Q: What does r²SCANh give for SnGe2O6 [C2/c]?
A: The formation enthalpy is -1.77 eV per atom.

Q: What does r2SCAN give for the (001) surface of Ru3GeSi2 [Pmma]?
A: The work function is 4.78 eV.